{"compound": "alpha-aluminium oxide", "space_group": "R-3c", "system": "complex of a gallium-for-aluminum substitution and a nitrogen-for-oxygen substitution, ground-state configuration in each charge state", "method": "HSE06 hybrid DFT", "remark": "not checked against measurements", "transition level above valence band (0/-1) [eV]": 2.71, "pressure coefficient of the transition level's height above the valence band (0/-1) [meV/GPa]": 5, "pressure coefficient of the transition level's depth below the conduction band (0/-1) [meV/GPa]": 46}
{"compound": "MgZn7Se8", "space_group": "F-43m", "system": "interstitial Si, an ordered alloy", "method": "r²SCAN with HSE06 band edges", "remark": "a lower state may be missing; the host's gap may be too narrow", "transition level above valence band (+2/0) [eV]": 1.42, "transition level below conduction band (+2/0) [eV]": 1.08}